Computed values

Yb2P2O7 (C2/m)
functional: r2SCAN
calculated band gap: 0.16 eV

RbCu2P2S6 (P-1)
functional: HSE06
calculated band gap: 0.53 eV

Fr2PdF5 (P4/mmm)
functional: HSE06
calculated band gap: 2.98 eV

Sc4SnSe3 (I4/mmm)
functional: HSE06
calculated band gap: 0.00 eV

Am5As2O10Cl (C2/m)
functional: HSE06
calculated band gap: 2.61 eV

Zn6O(BO3)3(OH) (R3c)
functional: HSE06
calculated band gap: 4.76 eV

LiYbSb (Pnma)
functional: HSE06
calculated band gap: 0.50 eV

Na4Y3NpSe8 (R-3m)
functional: HSE06
calculated band gap: 1.96 eV

C8H12N2NiO4S2 (P21)
functional: HSE06
calculated band gap: 5.01 eV

Ca2HfO4 (Pbam)
functional: GW (G0W0 from r2SCAN)
calculated band gap: 6.27 eV

Bi2MnF8 (C2/m)
functional: HSE06
calculated band gap: 5.08 eV

PbN2S2 (P212121)
functional: HSE06
calculated band gap: 1.73 eV

ScRh4CuIn2 (P4/mmm)
functional: r2SCAN
calculated band gap: 0.00 eV

BaCaSe2 (P63/mmc)
functional: HSE06
calculated band gap: 2.60 eV

K2MgUS4 (P2/m)
functional: HSE06
calculated band gap: 2.38 eV

Ba2BiPaS6 (C2/m)
functional: HSE06
calculated band gap: 2.68 eV

Ba3SrSn2O6 (P-3m1)
functional: HSE06
calculated band gap: 2.70 eV

BaCa2Ti2H14 (I4/mmm)
functional: HSE06
calculated band gap: 2.30 eV

AcCI (C2/m)
functional: r2SCAN+rVV10
calculated band gap: 0.00 eV

ordered Mg0.5Cd0.5O (R3m)
functional: HSE06
calculated band gap: 2.17 eV

Rb3KMn2Cl8 (P-3m1)
functional: HSE06
calculated band gap: 5.23 eV

monoclinic Pb3(PO4)2
functional: HSE06
calculated band gap: 4.83 eV

Sr5V3O13 (P63/m)
functional: HSE06
calculated band gap: 3.48 eV

C5H7N11O6 (P-1)
functional: HSE06
calculated band gap: 2.94 eV

Cu3Ti4O12 (Im-3)
functional: HSE06
calculated band gap: 0.00 eV

KTlGeO4 (P21/m)
functional: HSE06
calculated band gap: 2.65 eV

BaGeS3 (C2/m)
functional: HSE06
calculated band gap: 3.20 eV

CsAgCdF6 (Imma)
functional: HSE06
calculated band gap: 2.54 eV

Ni6Cu5Sb (P2/m)
functional: r2SCAN
calculated band gap: 0.00 eV

Yb2GaAsO6 (C2/m)
functional: HSE06
calculated band gap: 0.15 eV

HgGaSbTe (R3m)
functional: GW (G0W0 from HSE06)
calculated band gap: 0.33 eV

V2Si2O7 (P-1)
functional: HSE06
calculated band gap: 3.24 eV